First-principles data

With DFT (r2SCAN), we obtain for Mo3WSSe7 (Pm, monoclinic) (remark: doubtful: it includes the strain energy of another functional's geometry) an enthalpy of formation of -0.74 eV/atom.

Calculations on LaAgO2 (P6_3/mmc, hexagonal) with DFT (LDA) (remark: doubtful: it includes the strain energy of another functional's geometry) yield an enthalpy of formation of -2.42 eV/atom.

With DFT (PBEsol), we obtain for Hg2Zn3Se2Te3 (R3m, rhombohedral) an enthalpy of formation of -0.34 eV/atom.

Calculations on In2Ga3P3Te2Se (Pmm2, orthorhombic) with DFT (LDA) yield an enthalpy of formation of -0.33 eV/atom.

Calculations on K4Cu4SeS3 (Imm2) with vdW-DF-cx (remark: doubtful: it includes the strain energy of another functional's geometry) yield an enthalpy of formation of -0.78 eV/atom.

With N12, we obtain for YAuZnAl2 (I4mm, tetragonal) an enthalpy of formation of -0.54 eV/atom.

Calculations on Zn3BiI3 (Pm, monoclinic) with DFT (PBEsol) yield an enthalpy of formation of -0.40 eV/atom.

Calculations on ZrGe2 (Fddd, orthorhombic) with DFT (r2SCAN) yield an enthalpy of formation of -0.54 eV/atom.

Calculations on K2PbBi2 (Ibam, orthorhombic) with DFT (r2SCAN) yield an enthalpy of formation of -0.31 eV/atom.

Calculations on Ba2SrSc4O9 (R-3m, rhombohedral) with SevenNet-0 (machine-learned potential) yield an enthalpy of formation of -3.26 eV/atom.

Calculations on ordered Sr0.75Ca0.25S (Pm-3m, cubic) with rSCAN yield an enthalpy of formation of -2.43 eV/atom.

Calculations on TaZnSi2 (P4/mmm, tetragonal) with PET-OMAD-S (machine-learned potential) yield an enthalpy of formation of -0.03 eV/atom.